amorphous InGaZnO4 (cooled at 270 K/ps), O atom (bonded to 2 In, 1 Ga and 1 Zn; to 2 In and 1 Ga without the defect; 2.97 Å from the defect) at interstitial H (charge -1; as H on metal; nearest metals Ga at 1.5 Å, Zn at 2.5 Å, In at 2.6 Å, Zn at 2.9 Å and In at 3.3 Å) by HSE06 on r²SCAN geometries (remark: such values missed their lab check; a learned potential made the glass; usually not the lowest form at this charge) => ¹⁷O quadrupolar coupling constant C_Q 2.80 MHz